Computed values

[r2SCAN meta-GGA] Tb2Fe3Al [R-3m]: shear modulus = 53 GPa, elastic modulus = 132 GPa
[r2SCAN+U] TiVO4 [Cmmm]: shear modulus = 126 GPa, elastic modulus = 324 GPa